DFT results

(110) surface of tungsten, initially bare, with 1.2 hydrogen atoms added per square nanometer, recoil ejection of W from the surface, θ = 0° kick along the outward normal to W, 11.1 eV, anchored by 10 W-W and 1 W-H bonds, 1.10 Å below the highest atom, 0.85 nm² cell, 0 K, single trajectory by r2SCAN molecular dynamics -> kinetic energy of the W along the normal (at 16.19 fs) 9.86 eV, kinetic energy of the W along the normal (at 31.59 fs) 8.34 eV, kinetic energy of the W along the normal (at 49.19 fs) 6.65 eV, kinetic energy of the W along the normal (at 71.19 fs) 4.67 eV, kinetic energy of the W along the normal (at 95.39 fs) 3.15 eV, kinetic energy of the W along the normal (at 125.19 fs) 2.02 eV